Calculated properties

When MgWRu2 (Fm-3m) is calculated with r2SCAN, the calculated density is 11.74 g cm⁻³, the formation energy with respect to competing phases is -95 meV atom⁻¹, the atomisation energy per atom is 5.74 eV/atom and the density of states at the Fermi level is 0.10 per eV per atom.